Simulation summary

When the N_O-Va_Mg associate in MgO (charge -2, spin 1/2, about C4v symmetry, nucleus: Mg with 5 O at 2.07 to 2.11 Å and 1 N at 2.10 Å, 2.1 Å from the atom with the most spin) is calculated with HSE06 hybrid DFT (remark: the isotropic part lacks core polarization), the ²⁵Mg principal hyperfine coupling constant of smallest magnitude is -14.6 MHz, the intermediate-magnitude principal value of the ²⁵Mg hyperfine tensor is -14.6 MHz and the largest-magnitude principal value of the ²⁵Mg hyperfine tensor is -23.0 MHz. We ran HSE06 hybrid DFT on the B_Si-Mg_Si associate in alpha-quartz O2Si (charge -2, spin 1/2, about C1 symmetry, nucleus: Mg with 4 O at 1.87 to 2.00 Å, part of the defect, 2.0 Å from the atom with the most spin) (remark: the isotropic part lacks core polarization) and found that its ²⁵Mg principal hyperfine coupling constant of smallest magnitude is 2.35 MHz, its intermediate-magnitude principal value of the ²⁵Mg hyperfine tensor is 3.07 MHz and its largest-magnitude principal value of the ²⁵Mg hyperfine tensor is 3.21 MHz.